First-principles data

r²SCAN run on La2Mg2Pd (I4/mmm, No. 139) finished: crystal density = 5.260 g cm⁻³, mean nearest-neighbor separation = 3.110 Å, length of lattice vector a = 3.675 Å, cell length c = 20.24 Å, average nearest-neighbor distance at the 13-coordinate La site = 3.472 Å
r²SCAN+rVV10 run on HfS8Ti2V (P3m1, No. 156) finished: crystal density = 4.098 g cm⁻³, mean nearest-neighbor separation = 2.439 Å, length of lattice vector a = 3.442 Å, average nearest-neighbor distance at the 6-coordinate V site = 2.402 Å
r²SCAN run on Pt3Mg2Cu (P-3m1) finished: crystal density = 12.76 g cm⁻³, mean nearest-neighbor separation = 2.665 Å, length of lattice vector a = 2.882 Å, cell length c = 12.61 Å, average nearest-neighbor distance at the 12-coordinate Mg site = 2.794 Å
r²SCAN run on CdK2Se4Si (I-4, No. 82) finished: crystal density = 3.700 g cm⁻³, mean nearest-neighbor separation = 2.600 Å, length of lattice vector a = 7.493 Å, cell length c = 8.546 Å, average nearest-neighbor distance at the 4-coordinate K site = 3.365 Å